{"formula": "CrGa4", "sg": "Im-3m", "xc": "r2SCAN", "vibrational free energy (50 K) [meV/atom]": 35, "vibrational free energy (100 K) [meV/atom]": 31, "vibrational free energy (200 K) [meV/atom]": 14, "vibrational free energy (298 K) [meV/atom]": -14, "vibrational free energy (600 K) [meV/atom]": -141, "vibrational free energy (1000 K) [meV/atom]": -369}
{"formula": "MgInCr4Se8", "sg": "F-43m", "xc": "r2SCAN", "rms displacement along one axis at 298 K (Mg) [Å]": 0.105, "rms displacement along one axis at 298 K (In) [Å]": 0.099, "rms displacement along one axis at 298 K (Cr) [Å]": 0.091, "rms displacement along one axis at 298 K (Se) [Å]": 0.095}